When a sheet of CdCl2 [R-3m] (2 layers) is calculated with rev-vdW-DF2, the E_vac − E_CBM is 4.51 eV.

When a sheet of BiSc3Se2Te3S is calculated with PBE+SOC (remark: doubtful), the E_vac − E_CBM is 5.03 eV.